compound	case	method	remark	reaction barrier with respect to the adsorbed initial state [eV]	TS energy relative to isolated reactants [eV]	backward activation energy from the adsorbed product complex [eV]
α-cristobalite SiO2(101) with a single-silanol density of 4.9 nm⁻²	reaction O-AlEt2* + H2 → O-AlHEt* + C2H6 (co-reactant's ligand exchange; following O-H* + AlEt3 → O-AlEt2* + C2H6; the grafted Al is bonded to one O and one OH of the surface), in-plane supercell area of 1.63 nm²	HSE06-D3(BJ)//r2SCAN+rVV10 with a CCSD(T) cluster correction	r2SCAN+rVV10 missed its lab check on barriers	1.84	1.76	1.63